Calculations on hole carriers in kesterite Cu2ZnGeTe4 with r2SCAN with spin–orbit coupling (remark: The undoped crystal's own electrons and holes change the coefficient by 10 μV/K or more up to 10²⁰ per cm³ at 300 K, up to 10²⁰ at 600 K and up to 10²⁰ at 900 K, and the second set's often at heavier doping and lower temperature too. Those values, of which some even have their sign reversed, hang on the overlap, and on giving electrons and holes the same relaxation time. r2SCAN can close a real gap. HSE06 gives these bands a gap of 0.37 eV) yield a Seebeck coefficient at 600 K (doping 1e+18 per cm³) of -13 μV/K, a Seebeck coefficient at 600 K (doping 1e+19 per cm³) of -1 μV/K, a Seebeck coefficient at 600 K (doping 1e+20 per cm³) of 87 μV/K and a Seebeck coefficient at 600 K (doping 1e+21 per cm³) of 65 μV/K.

With HSE06 with spin–orbit coupling, we obtain for electrons in MgSn2O3 in Pnma a Seebeck coefficient at 600 K (doping 1e+18 per cm³) of -542 μV/K, a Seebeck coefficient at 600 K (doping 1e+19 per cm³) of -346 μV/K, a Seebeck coefficient at 600 K (doping 1e+20 per cm³) of -174 μV/K and a Seebeck coefficient at 600 K (doping 1e+21 per cm³) of -81 μV/K.

With r2SCAN with spin–orbit coupling, we obtain for hole carriers in Mg3SeS2 in Immm, #71 a Seebeck coefficient at 600 K (doping 1e+18 per cm³) of 664 μV/K, a Seebeck coefficient at 600 K (doping 1e+19 per cm³) of 466 μV/K, a Seebeck coefficient at 600 K (doping 1e+20 per cm³) of 270 μV/K and a Seebeck coefficient at 600 K (doping 1e+21 per cm³) of 108 μV/K.

With HSE06 with spin–orbit coupling, we obtain for n-type carriers in KScF4 in C2/m, #12 a Seebeck coefficient at 600 K (doping 1e+18 per cm³) of -701 μV/K, a Seebeck coefficient at 600 K (doping 1e+19 per cm³) of -502 μV/K, a Seebeck coefficient at 600 K (doping 1e+20 per cm³) of -302 μV/K and a Seebeck coefficient at 600 K (doping 1e+21 per cm³) of -94 μV/K.